r2SCAN gives RuZn [P-6m2, #187] a volume per atom of 13.8 Å^3/atom.